Computed values

MgPd3Zn2 (P4/mmm) was studied in r2SCAN, where its formation energy equals -0.64 eV per atom.
Hf4AuC2As (P-6m2, hexagonal) was studied in r2SCAN, where its reflectance (450 nm) equals 36 %, its reflectance (550 nm) equals 37 %, its reflectance (633 nm) equals 44 % and its reflectance (650 nm) equals 49 %.
Within r2SCAN+rVV10, SbAs3 (R-3m, rhombohedral) is found to have a permittivity at 633 nm (ε1) of 5.4 and a permittivity at 633 nm (ε2) of 24.
Y2Fe7B3 (P6/mmm) was studied in r2SCAN, where its magnetic moment equals 0.00 μB per atom.